DFT results

## Ta<sub>4</sub>VC<sub>5</sub> (Immm)
PBEsol results
ΔE<sub>f</sub>: -0.62 eV per atom

## CoPtNi (P3m1)
PET-OMat-S (machine-learned potential) results
ΔE<sub>f</sub>: 0.00 eV per atom

## Cu<sub>6</sub>In<sub>3</sub>Sc<sub>2</sub>GaO<sub>12</sub> (P-31m)
PBE results
remark: doubtful: it includes the strain energy of another functional's geometry
ΔE<sub>f</sub>: -1.53 eV per atom

## Li2BiNbO6 (C2/m)
PBE results
remark: doubtful: it includes the strain energy of another functional's geometry
ΔE<sub>f</sub>: -1.85 eV per atom

## AlIn<sub>3</sub>AsSb<sub>3</sub> (R3m)
PET-OMat-S (machine-learned potential) results
ΔE<sub>f</sub>: -0.14 eV per atom

## ScTaO<sub>4</sub> (I-4m2)
r2SCAN results
ΔE<sub>f</sub>: -3.48 eV per atom

## Al<sub>2</sub>PAs (P3m1)
PET-MAD-S 1.6 (machine-learned potential) results
ΔE<sub>f</sub>: -0.66 eV per atom

## Ru2GeSi (P4/mmm)
PET-OMat-S (machine-learned potential) results
ΔE<sub>f</sub>: -0.41 eV per atom

## Li<sub>4</sub>Sn<sub>3</sub>GeN<sub>4</sub>O<sub>4</sub> (P1)
PBEsol results
ΔE<sub>f</sub>: -1.07 eV per atom

## CaMnZn<sub>2</sub> (P4/nmm)
LDA results
remark: doubtful: it includes the strain energy of another functional's geometry
ΔE<sub>f</sub>: 0.33 eV per atom

## Ge3SSeTe (P3m1)
PBEsol results
ΔE<sub>f</sub>: -0.19 eV per atom

## Al5In3Ga2As10 (Pm)
LAK results
ΔE<sub>f</sub>: -0.50 eV per atom

## AuTlI<sub>4</sub> (P2<sub>1</sub>/c)
PBE results
remark: doubtful: it includes the strain energy of another functional's geometry
ΔE<sub>f</sub>: -0.38 eV per atom

## WMoTe<sub>4</sub> (Pm), 2D slab, 1-layer
PET-MAD-S 1.6 (machine-learned potential) results
remark: doubtful: it includes the strain energy of another functional's geometry
ΔE<sub>f</sub>: -0.19 eV per atom

## BaPbTiSnO<sub>6</sub> (F-43m)
MACE-MPA-0 (machine-learned potential) results
ΔE<sub>f</sub>: -2.38 eV per atom

## Al<sub>7</sub>GaTe<sub>3</sub>Se<sub>3</sub>S<sub>2</sub> (Pm)
r2SCAN+D3(BJ) results
ΔE<sub>f</sub>: -0.68 eV per atom